Computed values

Within GGA-PBEsol, the (110) surface of OsRuAs4 (P2/m) (8.0 Å film) (remark: doubtful: it includes the strain energy of another functional's geometry) is found to have a specific surface energy of 1.52 J m-2. Bi substituting for Co in CoCl2 (I-42d) (1 in 10) was studied in GGA-PBE, where its substitutional energy equals 0.39 eV.